Compound & Case & Theory & Remark & Monolayer thickness (from the uncoated surface's top atom to the molecules', not counting H) [Å] \\
\hline
hexagonal 4H-SiC(0001) with one OH per top-layer Si & ordered monolayer of the silanetriol C6H7F9O3Si (O-H* + R-Si(OH)3 → O-Si(OH)2R* + H2O, R = 1H,1H,2H,2H-perfluorohexyl), 3.05 molecules per nm², 1 per cell & rev-vdW-DF2 & this kind of calculation missed its lab check; on the hexagonally stacked one of this polytype's two terraces; the silanes aren't cross-linked & 8.9 \\
clean RuAl(110) surface & ordered monolayer of the thiol C11H25NS (R-SH → RS* + ½ H2, R = 11-aminoundecyl), 3.19 molecules per nm², 2 per cell & rev-vdW-DF2 & this kind of calculation missed its lab check; r2SCAN+rVV10's magnetism here may be an artefact & 10.3 \\
clean Rh(111) & ordered monolayer of the carboxylic acid C7HF5O2 (R-COOH → RCOO* + ½ H2, R = pentafluorophenyl), 3.22 molecules per nm², 2 per cell & rev-vdW-DF2 & this kind of calculation missed its lab check & 8.4 \\
bare Au(111) & ordered monolayer of the alkyne C6H10 (R-C≡CH → RCC* + ½ H2, R = butyl), 3.92 molecules per nm², 2 per cell & rev-vdW-DF2 & this kind of calculation missed its lab check; without the herringbone reconstruction & 5.5 \\
bare tetragonal SrTiO3(001), TiO2-ended & ordered monolayer of the phosphonic acid C6H7O3P (R-PO(OH)2 → RPO3H* + H*, R = phenyl, H* on a surface anion), 4.95 molecules per nm², 3 per cell & rev-vdW-DF2 & this kind of calculation missed its lab check; not every molecule is bonded to the surface; protons moved, so the layer isn't quite the equation's product & 7.5 \\
clean Pd(111) & ordered monolayer of the amine C10H6F17N (R-NH2 → RNH2*, R = 1H,1H,2H,2H-perfluorodecyl), 2.54 molecules per nm², 1 per cell & rev-vdW-DF2 & this kind of calculation missed its lab check; r2SCAN+rVV10's magnetism here may be an artefact & 11.2 \\